crystal; space group; case; theory; remark; result
GaCo₃; Fm3̄m; -; PBEsol; doubtful; "mean density of states in a window of roughly ±0.2 eV centred on EF 1.198 states/eV per atom; mean Fermi velocity ⟨vF⟩ 2.227 10⁵ m/s; near-EF spin polarization -64.44 %; maximum atom-resolved spin moment 1.696 Bohr magnetons"
Mn₂La₂O₃Te₂; I4/mmm; -2.4% equibiaxial strain in (100), other strain components zero; r2SCAN; without LO-TO splitting; highest-frequency Γ mode without LO–TO splitting 449 cm-1